Simulation summary

When tetragonal GdScGe (I4/mmm) is calculated with DFT (r2SCAN), the d$_{NN}$(Sc–Ge) is 2.89 Å and the d$_{NN}$(Gd–Ge) is 3.09 Å.

We ran DFT (r2SCAN) on tetragonal Y$_{4}$GaS$_{3}$ (I4/mmm) and found that its band center ε_3p − E$_{F}$ of occupied S states is -5.02 eV.

We ran DFT (r2SCAN) on tetragonal ZrPt$_{12}$In$_{3}$ (P4/mmm) and found that its Fermi-level density of states g(E$_{F}$) in the presence of SOC is 0.56 per eV per atom.

When the Mössbauer signal from 119Sn nuclei in tetragonal Sr$_{2}$Pd$_{4}$Sn$_{3}$Bi (P$\bar{4}$m2) is calculated with DFT (r2SCAN), the average Mössbauer isomer shift (IS) referenced to CaSnO$_{3}$ or SnO$_{2}$ is 1.92 mm/s.